DFT results

Formula, Space group, System, Method, Remark, Theoretical smallest direct gap [eV]
BeH2, I-42d, "(110) surface, 11.1 Å film", mTASK, -, 8.348
orthorhombic SrAs(100) surface, Immm, thickness t = 6.9 Å, HSE06, -, 0.601
KPdH, Cmcm, "(100) surface, 10.9 Å film", HSE06, -, 1.673
triclinic NbSe2IBr, P-1, -, r2SCAN-L, -, 1.105
YAgSnTe3, P21/m, "(001) surface, 9.4 Å film", HSE06, -, 1.986
cubic YPo(10-10) surface, Fm-3m, thickness t = 5.1 Å, PBEsol, doubtful: the gap is so narrow that the bands may be crossed or inverted, 0.432
orthorhombic In3P2As(100) surface, Pmn2_1, thickness t = 8.4 Å, HSE06, -, 1.790
orthorhombic CdK2O2(010) surface, Pbcn, thickness t = 9.2 Å, HISS, -, 2.695
Cu2SiTe3, Cc, -, HISS, -, 1.305
MgCd4S3Se2, R3m, "(11-20) surface, 8.3 Å film", HSE06, -, 2.628
monoclinic CdFrI3, C2/m, -, HSE06, -, 3.848
monoclinic SnLa2SrO6, P2_1/c, -, r2SCAN+D3(BJ), -, 2.495